Simulation summary

amorphous InGaZnO4 quenched at 3 K/ps, Zn atom (bonded to 3 O; to 4 O without the defect; 1.75 Å from the defect) at an O vacancy (charge 0; the missing O was bonded to 3 In and 1 Zn; nearest metals Zn at 1.7 Å, In at 1.8 Å, In at 2.6 Å, In at 3.1 Å and In at 3.3 Å); r2SCAN (remark: not checked against measurements; a learned potential made the glass; with the core hole its sign may differ); Zn 1s binding energy shift in the initial-state approximation, relative to the Zn mean in the pristine film: 0.59 eV; initial-state Zn 1s core-level binding energy shift relative to the same atom in the defect-free structure: 0.71 eV
a-InGaZnO (In:Ga:Zn = 2:1:3), Zn atom (bonded to 4 O; 1.99 Å from the defect) at an O vacancy (charge 0; the missing O was bonded to 1 In, 1 Ga and 2 Zn; nearest metals Ga at 1.7 Å, In at 1.9 Å, Zn at 2.0 Å, Zn at 2.6 Å and Ga at 2.8 Å); r2SCAN (remark: not checked against measurements; a learned potential made the glass; it may ionize in a larger cell; with the core hole its sign may differ); Zn 1s binding energy shift in the initial-state approximation, relative to the Zn mean in the pristine film: 0.39 eV; initial-state Zn 1s core-level binding energy shift relative to the same atom in the defect-free structure: 0.12 eV
amorphous In-Ga-Zn oxide (In:Ga:Zn = 1:1:2), Zn atom (bonded to 4 O; 3.85 Å from the defect) at interstitial H (charge -1; as H on metal; nearest metals Zn at 1.7 Å, Zn at 1.7 Å, Ga at 2.5 Å, Zn at 3.0 Å and Ga at 3.2 Å); r2SCAN (remark: not checked against measurements; a learned potential made the glass; usually not the lowest form at this charge; without the cell's charged background, about 0.2 eV higher per unit of positive charge; with the core hole its sign may differ); Zn 1s binding energy shift in the initial-state approximation, relative to the Zn mean in the pristine film: 0.10 eV; initial-state Zn 1s core-level binding energy shift relative to the same atom in the defect-free structure: -0.09 eV
a-InGaZnO (In:Ga:Zn = 1:3:2), Zn atom (bonded to 4 O; 3.39 Å from the defect) at an O vacancy holding one H (charge -1; as H on metal; the missing O was bonded to 2 In and 1 Ga; nearest metals In at 1.4 Å, In at 1.8 Å, Ga at 2.3 Å, Zn at 3.4 Å and Zn at 3.4 Å); r2SCAN (remark: not checked against measurements; a learned potential made the glass; metals trap two of the electrons, and in HSE06 such forms are almost never as stable as charge +1; without the cell's charged background, about 0.2 eV higher per unit of positive charge; with the core hole its sign may differ); Zn 1s binding energy shift in the initial-state approximation, relative to the Zn mean in the pristine film: -0.17 eV; initial-state Zn 1s core-level binding energy shift relative to the same atom in the defect-free structure: -0.14 eV
amorphous Ga-Zn-O with Ga:Zn = 1:5, Zn atom (with a share of the trapped electrons; neighbours O at 1.99, 2.00 and 2.12 Å; nearest metal Zn at 2.46 Å; 1.77 Å from the defect) at an O vacancy holding one H (charge -1; as H on metal; the missing O was bonded to 4 Zn; nearest metals Zn at 1.4 Å, Zn at 1.6 Å, Zn at 1.8 Å, Zn at 2.2 Å and Zn at 3.6 Å); r2SCAN (remark: not checked against measurements; a learned potential made the glass; metals trap two of the electrons, and in HSE06 such forms are almost never as stable as charge +1; without the cell's charged background, about 0.2 eV higher per unit of positive charge; with the core hole its sign may differ); Zn 1s binding energy shift in the initial-state approximation, relative to the Zn mean in the pristine film: 0.86 eV; initial-state Zn 1s core-level binding energy shift relative to the same atom in the defect-free structure: 0.60 eV
amorphous In-Zn-O with In:Zn = 1:3, Zn atom (bonded to 4 O; 2.67 Å from the defect) at interstitial H (charge -1; as a hydroxyl; nearest metals Zn at 2.3 Å, Zn at 2.3 Å, Zn at 2.4 Å, Zn at 2.5 Å and Zn at 2.7 Å); r2SCAN (remark: not checked against measurements; a learned potential made the glass; it may ionize in a larger cell; metals trap two of the electrons, and in HSE06 such forms are almost never as stable as charge +1; includes a lasting rearrangement of the glass; without the cell's charged background, about 0.2 eV higher per unit of positive charge; with the core hole its sign may differ); Zn 1s binding energy shift in the initial-state approximation, relative to the Zn mean in the pristine film: 0.00 eV; initial-state Zn 1s core-level binding energy shift relative to the same atom in the defect-free structure: -0.18 eV
a-InGaZnO (In:Ga:Zn = 1:3:6), Zn atom (bonded to 4 O; 2.05 Å from the defect) at an O vacancy holding one H (charge -1; as H on metal; the missing O was bonded to 2 Ga and 2 Zn; nearest metals Ga at 1.3 Å, Zn at 1.8 Å, Zn at 2.0 Å, Zn at 3.1 Å and Ga at 3.6 Å); r2SCAN (remark: not checked against measurements; a learned potential made the glass; metals trap two of the electrons, and in HSE06 such forms are almost never as stable as charge +1; includes a lasting rearrangement of the glass; without the cell's charged background, about 0.2 eV higher per unit of positive charge; with the core hole its sign may differ); Zn 1s binding energy shift in the initial-state approximation, relative to the Zn mean in the pristine film: 0.07 eV; initial-state Zn 1s core-level binding energy shift relative to the same atom in the defect-free structure: 0.10 eV
a-InGaZnO (In:Ga:Zn = 4:2:3), Zn atom (bonded to 5 O; 3.64 Å from the defect) at an O vacancy holding two H (charge +2; as one H on metal and a hydroxyl; the missing O was bonded to 4 In; nearest metals In at 2.1 Å, In at 2.3 Å, In at 2.6 Å, In at 2.6 Å and In at 3.3 Å); r2SCAN (remark: not checked against measurements; a learned potential made the glass; without the cell's charged background, about 0.2 eV higher per unit of positive charge; with the core hole its sign may differ); Zn 1s binding energy shift in the initial-state approximation, relative to the Zn mean in the pristine film: -0.38 eV; initial-state Zn 1s core-level binding energy shift relative to the same atom in the defect-free structure: -0.01 eV
amorphous In-Ga-Zn oxide (In:Ga:Zn = 2:1:1), Zn atom (bonded to 4 O; 3.28 Å from the defect) at an O vacancy holding one H (charge +1; as H on metal; the missing O was bonded to 2 In and 2 Zn; nearest metals Zn at 2.0 Å, In at 2.2 Å, In at 2.2 Å, Zn at 2.5 Å and Zn at 3.5 Å); r2SCAN (remark: not checked against measurements; a learned potential made the glass; without the cell's charged background, about 0.2 eV higher per unit of positive charge; with the core hole its sign may differ); Zn 1s binding energy shift in the initial-state approximation, relative to the Zn mean in the pristine film: -0.06 eV; initial-state Zn 1s core-level binding energy shift relative to the same atom in the defect-free structure: 0.07 eV
a-InGaZnO (In:Ga:Zn = 5:1:3), Zn atom (neighbours O at 1.93, 1.94 and 2.02 Å; H at 1.65 Å; nearest metal Zn at 2.99 Å; 1.65 Å from the defect) at an O vacancy holding one H (charge -1; as H on metal; the missing O was bonded to 1 Ga and 2 Zn; nearest metals Zn at 2.0 Å, Zn at 2.0 Å, Ga at 2.1 Å, In at 2.6 Å and Ga at 3.3 Å); r2SCAN (remark: not checked against measurements; a learned potential made the glass; metals trap two of the electrons, and in HSE06 such forms are almost never as stable as charge +1; without the cell's charged background, about 0.2 eV higher per unit of positive charge; with the core hole its sign may differ); Zn 1s binding energy shift in the initial-state approximation, relative to the Zn mean in the pristine film: 0.59 eV; initial-state Zn 1s core-level binding energy shift relative to the same atom in the defect-free structure: 0.73 eV
amorphous Ga-Zn-O with Ga:Zn = 1:1, Zn atom (bonded to 4 O; 3.75 Å from the defect) at an O vacancy holding two H (charge +2; as one H on metal and a hydroxyl; the missing O was bonded to 2 Ga and 1 Zn; nearest metals Ga at 1.7 Å, Ga at 2.1 Å, Zn at 2.2 Å, Zn at 3.3 Å and Zn at 3.5 Å); r2SCAN (remark: not checked against measurements; a learned potential made the glass; without the cell's charged background, about 0.2 eV higher per unit of positive charge; with the core hole its sign may differ); Zn 1s binding energy shift in the initial-state approximation, relative to the Zn mean in the pristine film: 0.22 eV; initial-state Zn 1s core-level binding energy shift relative to the same atom in the defect-free structure: 0.36 eV
amorphous Ga-Zn-O with Ga:Zn = 2:1, Zn atom (bonded to 4 O; 3.80 Å from the defect) at an O vacancy (charge 0; the missing O was bonded to 3 Ga; nearest metals Ga at 1.4 Å, Ga at 1.6 Å, Ga at 2.3 Å, Zn at 3.2 Å and Ga at 3.3 Å); r2SCAN (remark: not checked against measurements; a learned potential made the glass; with the core hole its sign may differ); Zn 1s binding energy shift in the initial-state approximation, relative to the Zn mean in the pristine film: -0.06 eV; initial-state Zn 1s core-level binding energy shift relative to the same atom in the defect-free structure: 0.03 eV
a-InGaZnO (In:Ga:Zn = 5:1:6), Zn atom (bonded to 4 O; 3.73 Å from the defect) at interstitial H (charge +1; as a hydroxyl; nearest metals Zn at 2.4 Å, Zn at 2.4 Å, In at 2.5 Å, Zn at 2.8 Å and In at 2.9 Å); r2SCAN (remark: not checked against measurements; a learned potential made the glass; without the cell's charged background, about 0.2 eV higher per unit of positive charge; with the core hole its sign may differ); Zn 1s binding energy shift in the initial-state approximation, relative to the Zn mean in the pristine film: -0.12 eV; initial-state Zn 1s core-level binding energy shift relative to the same atom in the defect-free structure: 0.04 eV